DFT results

formula & space group & functional & r.m.s. velocity on the Fermi surface [10⁵ m/s] & a-axis plasma frequency [eV] & plasma frequency ω_p along b [eV] & plasma frequency ω_p along c [eV] \\
\hline
PaNi5 & F-43m & r2SCAN meta-GGA & 1.80 & 2.37 & 2.37 & 2.37 \\